Cu2CdSiSe4 [I-42m, No. 121] was studied in r2SCAN, where its mean on site force constant (Cu) equals 60 N/m, its mean on site force constant (Cd) equals 82 N/m, its mean on site force constant (Si) equals 219 N/m and its mean on site force constant (Se) equals 143 N/m. Within r2SCAN+U, Ni2ScTaO6 [R3, No. 146] (at 300 K) is found to have a lattice thermal conductivity of 9.4 W/(m K), an isotopically pure lattice thermal conductivity of 9.5 W/(m K), a lattice thermal conductivity in 100 nm grains of 5.0 W/(m K), a lattice thermal diffusivity of 3.2 mm²/s, an isochoric heat capacity of 2.94 MJ/(m³ K) and a heat capacity weighted anharmonic linewidth percent of frequency of 1.8.